Simulation summary

Compound, Space group, Theory, Remark, Energy of mixing from AlN and AlP in the Fm-3m structure [meV/atom]
Al4P3N, Pm-3m, PET-OMat-S (machine-learned potential), doubtful: the cell and its end members may not have kept one structure, 375.6